DFT results

Within r2SCAN+rVV10, the (0001) surface plane of 2H-NbSe₂ (P6₃/mmc, no. 194) is found to have a specific surface energy of 0.19 J/m².